Calculated properties

According to r2SCAN+rVV10, a single Na atom on unsupported pristine trigonal-prismatic (1H) monolayer MoS2 at 4% equibiaxial tensile strain (at the site where it adsorbs) has a q_Bader(Na) of 0.91 e, a nearest-neighbour Na–S distance of 2.77 Å and a nearest-neighbour Na–Mo distance of 3.51 Å.
According to r²SCAN, an added Na atom in a-TeO2 (charge +1 e, most stable site in each amorphous cell, cell-averaged) (remark: a learned potential made the glass) has a q_Bader(Na) of 0.89 e and a total magnetisation of 0 μ_B.
According to r²SCAN, sodium substituting for silicon in WSi2 (tungsten disilicide) in I4/mmm has a Na Bader charge of 0.72 e, a Na magnetic moment of 0.0 μ_B, a V_rel of 6.4 Å3, a shortest Na-Si interatomic distance of 2.58 Å and a shortest Na-W interatomic distance of 2.71 Å.
At the r²SCAN level, an added Na atom in a-Ti42C17N41 (relaxed from the largest voids, site-averaged) (remark: a learned potential made the glass) shows a QB(Na) at the TS of the lowest-Ea hop of 0.82 e, a volume assigned to sodium by Bader partitioning at the transition state of the lowest-activation-energy hop of 7.5 Å3, a magnetic moment of Na at the easiest hop's saddle of 0.0 μ_B and a nearest-neighbor distance of Na at the saddle point of the lowest-barrier hop of 2.15 Å.
At the r²SCAN level, Na interstitial at the (111) coherent twin boundary in CdTe (cadmium telluride) in F-43m (rotational twin, charge state +1) shows a Bader charge of Na at the lowest-energy site in the fault of 0.84 e, a dNN(Na), lowest-energy fault site of 3.138 Å, a net atomic charge of Na from Bader analysis, far from the fault of 0.83 e and a dNN(Na) far from the fault of 3.076 Å.
At the r²SCAN level, Na on W's site in WC in P-6m2 shows a Na Bader charge of 0.77 e, a Na magnetic moment of 0.0 μ_B, a V_rel of 2.6 Å3, a shortest Na-C interatomic distance of 2.33 Å and a shortest Na-W interatomic distance of 2.80 Å.
At the r²SCAN level, an extra Na atom in amorphous Ti42Si8N50 (relaxed from the largest voids, mean over sites) (remark: a learned potential made the glass) shows a Bader charge of Na at rest of 0.83 e, a Bader volume of Na at its equilibrium site of 7.6 Å3, a magnetic moment on Na at its relaxed site of 0.0 μ_B and a nearest-neighbor distance of Na in the relaxed structure of 2.32 Å.
At the r2SCAN+rVV10 level, single Na atom on freestanding 1T-PtSe2 monolayer with two Se vacancies at nearest sites on opposite faces (at the site where it adsorbs) shows a q_Bader(Na) of 0.87 e, an atomic moment of sodium by Hirshfeld analysis of 0.01 μ_B, a total magnetisation of 1 μ_B and a nearest-neighbour Na–Pt distance of 3.02 Å.
According to r²SCAN, interstitial Na in borosilicate glass at 4 B : 15 Si (charge +1 e, most stable site in each amorphous cell, cell-averaged) (remark: the glass is a bond-switching model) has a q_Bader(Na) of 0.93 e and a total magnetisation of 0 μ_B.